Computed values

* Nd2SiO4Se [#57]: r2SCAN meta-GGA Se 4p electron count per atom (filled states) 4.8, occupied Se 4p band centre relative to the VBM -1.48 eV
* Cu2S [Imm2]: r2SCAN meta-GGA Cu 3d electron count per atom (filled states) 9.8, DOS-weighted average of E − EF over occupied Cu 3d states -3.31 eV, S 3p electron count per atom (filled states) 5.0, DOS-weighted average of E − EF over occupied S 3p states -5.74 eV